Compound; Space group; Case; Theory; Remark; Overall reaction energy per atom removed [eV]
solid Y₂O₃; Ia-3; etch reaction 1/2 Y2O3(s) + 3 HCl(g) + CH3CN(g) → YCl3(CH3CN)(g) + 1.5 H2O(g); rev-vdW-DF2//r2SCAN+rVV10; only r2SCAN+rVV10 has a lab check's verdict; -0.15
(01-12) surface of α-AlF₃ at its hexacoordinate site; -; reaction Al* + 3 F* + C2H6(g) → Al vacancy + AlF2(C2H5)(g) + HF(g) at a top Al atom (originally bonded to 6 F), 1.92 nm² slab cell; r2SCAN+rVV10; this method missed its lab check on which materials etch; 7.63
ScF₃ (100) facet at its site of sixfold coordination; -; reaction Sc* + 3 F* + 2 SiBr4(g) → Sc vacancy + ScFBr2(g) + 2 SiFBr3(g) at a top Sc atom (originally bonded to 6 F), 1.62 nm² slab cell; ωB97M-V//r2SCAN+rVV10; "r2SCAN+rVV10 missed its lab check on which materials etch; includes a rearrangement of the surface; the vacancy's form may be peculiar to r2SCAN+rVV10"; 3.71
fluorinated α-Al₂O₃(0001) with 10.2 F/nm²; -; reaction Al* + 3 F* + 3 iPrOH(g) → Al vacancy + Al(OiPr)3(g) + 3 HF(g) at a top Al atom (originally bonded to 3 F and 3 O), 1.37 nm² supercell with the surface rebuilt; RPBE//r2SCAN+rVV10; "r2SCAN+rVV10 missed its lab check on which materials etch; the surface has many rebuilt forms, and lower ones may exist"; 4.53
GaF3(01-12) at its fivefold site; -; reaction Ga* + 3 F* + 3 CH3SH(g) → Ga vacancy + Ga(SCH3)3(g) + 3 HF(g) at a top Ga atom (originally bonded to 5 F), 2.01 nm² cell; ωB97M-V//r2SCAN+rVV10; r2SCAN+rVV10 missed its lab check on which materials etch; 4.11
(001) CuCl₂; -; reaction Cu* + 2 Cl* + 2 CF3COOH(g) → Cu vacancy + Cu(CF3COO)2(g) + 2 HCl(g) at a top Cu atom (originally bonded to 4 Cl), 1.67 nm² slab cell; rev-vdW-DF2//r2SCAN+rVV10; "r2SCAN+rVV10 missed its lab check on which materials etch; a lower magnetic state may exist; its electronic state is in doubt"; 3.22
rutile-structured SnO₂(110) after surface fluorination to 9.3 F/nm²; -; reaction Sn* + 4 F* + 3 SiI4(g) → Sn vacancy + SnFI3(g) + 3 SiFI3(g) at a top Sn atom (originally bonded to 5 O and 1 F), 1.29 nm² slab cell; r2SCAN+rVV10; "this method missed its lab check on which materials etch; sensitive to the slab's thickness"; 2.27
CoCl₂ (10-14) with one CoCl₂ unit added; -; reaction Co* + 2 Cl* + HBr(g) → CoClBr(g) + HCl(g) at the added Co atom (originally bonded to 4 Cl), 1.49 nm² slab cell; HSE06-D3(BJ)//r2SCAN+rVV10; r2SCAN+rVV10 missed its lab check on which materials etch; 1.28
fluorinated monoclinic ZrO2(-111), with 18.0 F per nm²; -; "reaction Zr* + 4 F* + 3 CH3OH(g) → Zr vacancy + ZrF(OCH3)3(g) + 3 HF(g) at a top Zr atom (originally bonded to 6 F; already out on the surface, 6.4 Å from its lattice site), in a rebuilt form of the surface, 1.33 nm² cell"; rev-vdW-DF2//r2SCAN+rVV10; "r2SCAN+rVV10 missed its lab check on which materials etch; the surface has many rebuilt forms, and lower ones may exist; the surface is metastable, as it has a lower form"; 3.27
(110) CuCl; -; reaction Cu* + Cl* + CH3SH(g) → Cu vacancy + Cu(SCH3)(g) + HCl(g) at a top Cu atom (originally bonded to 3 Cl), 1.60 nm² slab cell; rev-vdW-DF2//r2SCAN+rVV10; "r2SCAN+rVV10 missed its lab check on which materials etch; the whole slab distorted, so it may not be the real surface"; 2.81
CdF2(111); -; reaction Cd* + 2 F* + 2 Hacac(g) → Cd vacancy + Cd(acac)2(g) + 2 HF(g) at a top Cd atom (originally bonded to 7 F), 1.50 nm² cell; r2SCAN+rVV10; this method missed its lab check on which materials etch; 3.96
bare NiO(100); -; reaction Ni* + 2 HCl(g) + pyridine(g) → Ni vacancy holding 2 H + NiCl2(py)(g) (py = pyridine) at a top Ni atom (originally bonded to 5 O), 1.38 nm² cell; ωB97M-V//r2SCAN+rVV10; not checked against measurements; -0.61
YF3(010); -; reaction Y* + 3 F* + 2 Si(CH3)3(OCH3)(g) → Y vacancy + YF(OCH3)2(g) + 2 SiF(CH3)3(g) at a top Y atom (originally bonded to 8 F), 1.66 nm² cell; RPBE//r2SCAN+rVV10; r2SCAN+rVV10 missed its lab check on which materials etch; 3.49
(110) CoF₂; -; reaction Co* + 2 F* + 2 SiCl4(g) → Co vacancy + CoCl2(g) + 2 SiFCl3(g) at a top Co atom (originally bonded to 5 F), 1.25 nm² slab cell; RPBE//r2SCAN+rVV10; "r2SCAN+rVV10 missed its lab check on which materials etch; its electronic state is in doubt"; 0.05
(111) BaF₂; -; reaction Ba* + 2 F* + 2 PMe3(g) → Ba vacancy + BaF2(PMe3)2(g) at a top Ba atom (originally bonded to 7 F), 1.48 nm² slab cell; r2SCAN+rVV10; not checked against measurements; 4.78
bulk MgCl2; R-3m; etch reaction MgCl2(s) + Htfac(g) → MgCl(tfac)(g) + HCl(g) (tfac = trifluoroacetylacetonate); rev-vdW-DF2//r2SCAN+rVV10; only r2SCAN+rVV10 has a lab check's verdict; 1.82